DFT results

crystal  case  theory  remark  log10 of the uptake rate on NH-covered TiN over that on HfO2 (150 °C)  log10 of the uptake rate on NH-covered TiN over that on HfO2 (250 °C)  log10 of the uptake rate on NH-covered TiN over that on HfO2 (350 °C)
TiN(111), with a full layer of NH in the places of the next N versus amorphous HfO2 with 6.7 OH per nm²  initial uptake of tetrakis(tert-butoxo)hafnium with no inhibitor, precursor at 10 Pa  transition-state theory on r²SCAN+rVV10 (no better than guessing on published processes)  this method missed its lab check on sticking probabilities; first steps on ideal surfaces, not a film's selectivity; one patch of a glass that a learned potential made; this approach missed its lab check on selectivity; uptake on NH-covered TiN may be too high  -7.8  -8.2  -8.4